Computed values

| compound | symmetry | case | method | remark | result | lab value |
|---|---|---|---|---|---|---|
| Fr2CsH3 | I4/mmm | - | PET-MAD-S 1.6 (machine-learned potential) | - | K_0 12 GPa | - |
| K3NaMoWO8 | P3m1 | - | HSE | - | unit cell dimension a 6.094 Å; c-axis lattice parameter 7.682 Å; volumetric mass density 3.684 g cm⁻³; average nearest-neighbor distance ⟨d_NN⟩ 2.004 Å; shortest bond length from Mo to its first coordination sphere 1.743 Å; longest center-to-vertex distance in the Mo coordination polyhedron 1.761 Å | - |
| Ni3Zn | Pm-3m, cubic | in the Ni3Al lattice | PBEsol+DMFT | - | largest screened d-shell local moment in the paramagnetic phase 0.224 μB; largest instantaneous d-electron local moment 0.990 μB; QP mass enhancement 1.963 | - |
| LaRuCuB2 | I-4m2, tetragonal | - | GGA-PBEsol | - | volume 14.2 A^3/atom | - |
| MgSnN2 (magnesium tin nitride) | I-42d, tetragonal | - | DFT-LDA | - | volume 13.5 A^3/atom | - |
| ordered Cd0.75Hg0.25Te | R3m, rhombohedral | - | HSE | - | calculated lowest direct bandgap 0.914 eV | Cd0.75Hg0.25Te (alloy, F-43m): optical gap = 1.03 eV (film, electrodeposited, annealed at 300 C, optical absorption) |
| In5As3S2O | Pmm2 | - | PBEsol+D3(BJ) | doubtful: it includes the strain energy of another functional's geometry | energy of mixing ΔE_mix (reference states: In5As3S3 and In5As3O3, both in space group Pmm2) -1.949 meV/atom | - |
| LiRh2Mg | Fm-3m, cubic | - | GGA-PBEsol | - | E_form -0.09 eV/atom | - |